DFT results

amorphous InGaZnO4 (cooled at 3 K/ps), O atom (bonded to 1 In and 2 Ga; 3.09 Å from the defect) at interstitial H (charge -1; as a hydroxyl; nearest metals Ga at 2.4 Å, Ga at 2.5 Å, Zn at 2.5 Å, Ga at 2.6 Å and In at 2.7 Å); HSE06 on r²SCAN geometries (remark: such values missed their lab check; a learned potential made the glass; metals trap two of the electrons, and in HSE06 such forms are almost never as stable as charge +1; includes a lasting rearrangement of the glass); ¹⁷O QCC (C_Q): 5.27 MHz